With MACE-MPA-0 (machine-learned potential), we obtain for tetragonal BaNi2As2 in I4/mmm (+1.5% uniaxial strain along [001]) a mean atomic volume of 20.3 Å^3/atom. Calculations on WSSe in P-6m2, #187 (ordered, space group P-6m2, 35% unlike pairs) with LDA (remark: doubtful: it includes the strain energy of another functional's geometry) yield an energy relative to the P63mc ordering of 5.957 meV/atom. Calculations on GaB4N5 in R3m, #160 with r2SCAN+rVV10 yield a theoretical bandgap energy of 2.74 eV. With GGA-PBEsol, we obtain for BiSi3 in Im-3m, #229 (-1% biaxial strain parallel to (001)) (remark: doubtful) a mean carrier speed at the Fermi energy of 8.910 10⁵ m/s.